DFT results

At the r²SCAN+D3(BJ) level, As4SeS [Pc] (at 3 GPa) shows a lattice constant a of 6.378 Å, a lattice constant b of 10.52 Å, a lattice constant c of 3.766 Å, a density of 5.645 g/cm³, a mean distance to the nearest neighbour of 2.346 Å and a shortest distance from S to its first shell of neighbours of 2.179 Å.